{"formula": "C7H6AgClO3", "sg": "C2/c", "xc": "r²SCAN+rVV10", "electrons per atom (filled shells, O 2p)": 4.8, "band centre from the valence band top (filled shells, O 2p) [eV]": -4.11, "electrons per atom (filled shells, Cl 3p)": 5.1, "band centre from the valence band top (filled shells, Cl 3p) [eV]": -3.16}